Q: What does transition-state theory on optB88-vdW//r2SCAN+rVV10 give for (tert-butylimido)tris(dimethylamido)tantalum adsorbed on methylated a-SiO₂ (SiOCH model) with 2.8 Si-CH₃ and 1.4 OH per nm² (1.45 nm² cell) (remark: not checked against measurements; one patch of a glass that a learned potential made; the slab may have a lower form)?
A: The Arrhenius Ea for molecular desorption at 250 °C is 1.13 eV, the base-10 logarithm of the rate constant for desorption of the intact molecule in s⁻¹ at 150 °C is 8.5, the base-10 logarithm of the rate constant for desorption of the intact molecule in s⁻¹ at 250 °C is 11.1 and the base-10 logarithm of the rate constant for desorption of the intact molecule in s⁻¹ at 350 °C is 12.9.

Q: What does transition-state theory on rev-vdW-DF2//r2SCAN+rVV10 give for HfCl4 adsorbed on a full inhibitor layer of butyl(dimethylamino)dimethylsilane (bound by SiMe2(nBu)(NMe2) → SiC8H20N* + ½ H2; 2.0 per nm²), less one molecule per cell, on bare W(110) (1.48 nm² cell) (remark: not checked against measurements; it binds more strongly between the inhibitors; with estimated vibrations)?
A: The Arrhenius Ea for molecular desorption at 250 °C is 0.39 eV, the base-10 logarithm of the rate constant for desorption of the intact molecule in s⁻¹ at 150 °C is 11.7 and the base-10 logarithm of the rate constant for desorption of the intact molecule in s⁻¹ at 250 °C is 12.7.